Simulation summary

crystal & case & method & remark & E$_{seg}$,min (from a bulk Cu substitutional site, negative if bound) [eV] \\
\hline
Ni at the Σ13 (510)[001] symmetric tilt grain boundary in fcc Cu & one solute atom per 0.98 nm² & PBEsol & the same calculation in r2SCAN missed its lab check & 0.01 \\